Simulation summary

1. LaHfB$_4$ (space group P6/mmm): DFT (r2SCAN) quadrupole coupling size (Hf) 802 MHz, highest NQR line (Hf) 172 MHz, field gradient Vzz (B) 0.34 ×10²¹ V/m², field gradient's asymmetry (B) 0.00, quadrupole coupling size (B) 0.338 MHz, highest NQR line (B) 0.169 MHz
2. VNCl$_4$ (space group P$\bar{1}$): r2SCAN+U+rVV10 quadrupole coupling size (N) 2.30 MHz, highest NQR line (N) 1.83 MHz
3. HfZrSi$_4$ (space group Amm2): DFT (r2SCAN) quadrupole coupling size (Zr) 4.72 MHz, highest NQR line (Zr) 1.42 MHz
4. Rb$_2$Li$_2$ZrS$_4$ (space group C2/m): DFT (r2SCAN) quadrupole coupling size (Li) 0.045 MHz, highest NQR line (Li) 0.023 MHz, field gradient Vzz (Zr) -5.16 ×10²¹ V/m², field gradient's asymmetry (Zr) 0.60, quadrupole coupling size (Zr) 22.0 MHz, highest NQR line (Zr) 6.21 MHz
5. Ac$_3$Ta$_2$N$_5$S$_2$ (space group I4/mmm): DFT (r2SCAN) quadrupole coupling size (S) 5.14 MHz, highest NQR line (S) 2.57 MHz
6. La$_2$Co$_4$GaGe$_3$ (space group P$\bar{4}$m2): DFT (r2SCAN) quadrupole coupling size (Ga) 24.8 MHz, highest NQR line (Ga) 12.4 MHz
7. Ba$_2$NiPtO$_6$ (space group P$\bar{3}$m1): r2SCAN+U quadrupole coupling size (Ni) 15.8 MHz, highest NQR line (Ni) 7.92 MHz, field gradient Vzz (O) -13.3 ×10²¹ V/m², field gradient's asymmetry (O) 0.15, quadrupole coupling size (O) 8.26 MHz, highest NQR line (O) 2.47 MHz
8. Ba2GdNbO6 (space group I4/m): DFT (r2SCAN) quadrupole coupling size (Gd) 0.775 MHz, highest NQR line (Gd) 0.387 MHz, field gradient Vzz (Nb) 0.25 ×10²¹ V/m², field gradient's asymmetry (Nb) 0.00, quadrupole coupling size (Nb) 1.92 MHz, highest NQR line (Nb) 0.320 MHz
9. BaCa2MoN4 (space group Pmn21): DFT (r2SCAN) quadrupole coupling size (Ca) 1.87 MHz, highest NQR line (Ca) 0.386 MHz, field gradient Vzz (Mo) 4.92 ×10²¹ V/m², field gradient's asymmetry (Mo) 0.16, quadrupole coupling size (Mo) 2.62 MHz, highest NQR line (Mo) 0.781 MHz
10. Li$_2$ThCl$_8$ (space group C2/m): r2SCAN+rVV10 quadrupole coupling size (Th) 1661 MHz, highest NQR line (Th) 495 MHz
11. SrCu2AgSb2 (space group P-3m1): DFT (r2SCAN) quadrupole coupling size (Cu) 1.16 MHz, highest NQR line (Cu) 0.579 MHz, field gradient Vzz (Ag) 2.46 ×10²¹ V/m², field gradient's asymmetry (Ag) 0.00, field gradient Vzz (Sb) -6.43 ×10²¹ V/m², field gradient's asymmetry (Sb) 0.00
12. InTaI$_6$ (space group C2/m): r2SCAN+rVV10 quadrupole coupling size (Ta) 869 MHz, highest NQR line (Ta) 186 MHz
13. BaCaBe2(BO3)2F2 (space group P-3c1): DFT (r2SCAN) quadrupole coupling size (Ca) 3.41 MHz, highest NQR line (Ca) 0.732 MHz, field gradient Vzz (Be) 0.30 ×10²¹ V/m², field gradient's asymmetry (Be) 0.00, quadrupole coupling size (Be) 0.386 MHz, highest NQR line (Be) 0.193 MHz
14. Sr5In2Al3Sn (space group P-6m2): DFT (r2SCAN) quadrupole coupling size (Al) 2.31 MHz, highest NQR line (Al) 0.684 MHz, field gradient Vzz (Sn) 3.75 ×10²¹ V/m², field gradient's asymmetry (Sn) 0.00
15. BaLaNi$_2$Ge$_4$ (space group Amm2): DFT (r2SCAN) quadrupole coupling size (La) 16.3 MHz, highest NQR line (La) 3.35 MHz
16. C$_{11}$H$_{14}$BrNO$_3$S (space group P$\bar{1}$): r2SCAN+rVV10 quadrupole coupling size (S) 9.19 MHz, highest NQR line (S) 4.61 MHz, field gradient Vzz (Br) 74.0 ×10²¹ V/m², field gradient's asymmetry (Br) 0.14, quadrupole coupling size (Br) 552 MHz, highest NQR line (Br) 277 MHz
17. HfZrSbP (space group P$\bar{3}$m1): DFT (r2SCAN) quadrupole coupling size (Zr) 6.69 MHz, highest NQR line (Zr) 2.01 MHz, field gradient Vzz (Sb) -4.16 ×10²¹ V/m², field gradient's asymmetry (Sb) 0.00, quadrupole coupling size (Sb) 54.6 MHz, highest NQR line (Sb) 16.4 MHz
18. C18H10Cl2O2S2 (space group P-1): r2SCAN+rVV10 quadrupole coupling size (S) 31.2 MHz, highest NQR line (S) 17.8 MHz, field gradient Vzz (Cl) 34.2 ×10²¹ V/m², field gradient's asymmetry (Cl) 0.14, quadrupole coupling size (Cl) 67.6 MHz, highest NQR line (Cl) 33.9 MHz
19. CsRb$_2$CdF$_5$ (space group Immm): DFT (r2SCAN) quadrupole coupling size (Rb) 15.5 MHz, highest NQR line (Rb) 7.78 MHz, field gradient Vzz (Cd) -1.90 ×10²¹ V/m², field gradient's asymmetry (Cd) 0.13
20. BaBeUS4 (space group P21/m): DFT (r2SCAN) quadrupole coupling size (Be) 0.047 MHz, highest NQR line (Be) 0.025 MHz
21. CaNiRhAs$_2$ (space group P4/nmm): DFT (r2SCAN) quadrupole coupling size (Ni) 2.52 MHz, highest NQR line (Ni) 1.26 MHz, field gradient Vzz (Rh) -1.97 ×10²¹ V/m², field gradient's asymmetry (Rh) 0.00
22. SrAu4In2Al (space group R-3m): DFT (r2SCAN) quadrupole coupling size (In) 128 MHz, highest NQR line (In) 21.3 MHz, field gradient Vzz (Al) 0.94 ×10²¹ V/m², field gradient's asymmetry (Al) 0.00, quadrupole coupling size (Al) 3.35 MHz, highest NQR line (Al) 1.00 MHz
23. SrTi$_4$(AsO$_4$)$_6$ (space group R$\bar{3}$): DFT (r2SCAN) quadrupole coupling size (As) 14.4 MHz, highest NQR line (As) 7.74 MHz
24. SrNpVO$_6$ (space group P312): r2SCAN+U quadrupole coupling size (V) 12.3 MHz, highest NQR line (V) 2.63 MHz, field gradient Vzz (O) -2.35 ×10²¹ V/m², field gradient's asymmetry (O) 0.82, quadrupole coupling size (O) 1.45 MHz, highest NQR line (O) 0.397 MHz